[DFT-HSE06] W10O3N15 in Cm, No. 8: net spin moment = 0.00 μ_B/atom
[DFT-r2SCAN] cristobalite-type BPO4 in I-4: net spin moment = 0.00 μ_B/atom
[DFT-r2SCAN] Cu2Mn3Te4 in Pna21: net spin moment = 0.00 μ_B/atom
[r2SCAN+U] NiMnCr2O6 in R3, No. 146: net spin moment = 0.70 μ_B/atom
[DFT-r2SCAN] MnFe2S4 in I-42m, No. 121: net spin moment = 0.00 μ_B/atom
[r2SCAN+rVV10] TaNb2Te5 in C2/m: net spin moment = 0.00 μ_B/atom
[DFT-r2SCAN] LiPtSb in P6_3/mmc, No. 194: net spin moment = 0.00 μ_B/atom
[DFT-r2SCAN] V3Fe3Sn4 in C2/m, No. 12 (remark: the magnetic order is undecided): net spin moment = 0.00 μ_B/atom